At the GGA-PBE level, Hf2CuAuGa2 in P-4m2 shows a mean atomic volume of 19.2 Å3/atom.

At the HSE06 level, Co8O(PO4)4Cl3 in P1 shows a mean atomic volume of 12.7 Å3/atom.